First-principles data

According to r²SCAN + T-matrix and Boltzmann transport, Zn_Al in aluminum nitride (AlN) (charge state -1, free-carrier scattering neglected, defect concentration 1 × 10²⁰ cm⁻³, directionally averaged) (remark: this method missed its lab check on dopants that give free carriers; the defect's scattering is probably a little low) has a lattice thermal conductivity at 300 K (free paths limited by boundaries to 20 nm) of 29.1 W/(m K), a lattice thermal conductivity at 300 K (free paths limited by boundaries to 100 nm) of 61.0 W/(m K) and a lattice thermal conductivity at 300 K (free paths limited by boundaries to 1000 nm) of 102 W/(m K).

At the DFT-PBEsol level, layered hexagonal (held flat) Al0.67Sc0.33N with Ge on 18.8% of the cation sites and compensating vacancies on 6.25% of the cation sites (stress-free, one quasi-random Al20Sc16Ge9N48 cell) (remark: not checked against measurements) shows a lattice constant a of 3.447 Å and a lattice constant c of 4.326 Å.

According to HSE06-D3//r²SCAN+rVV10, SF6 adsorbed on α-cristobalite SiO2(101) with 4.9 × 10¹⁴ single silanols per cm² (molecular adsorption, coverage 0.61 nm⁻²) (remark: the same calculation in r2SCAN+rVV10 missed its lab check) has an adsorption energy (negative if bound) of -0.25 eV.

At the r²SCAN on HSE06 geometries level, the (N_C–N_i) defect complex in 4H-silicon carbide (4H polytype, charge +1, spin 1/2, on the quasi-cubic site of C, about Cs symmetry, nucleus: Si with 4 C at 1.80 to 1.88 Å, 1.8 Å from the atom with the most spin, mean of 2 alike) shows a net spin on the atom (in its Voronoi cell) of 0.004 electrons.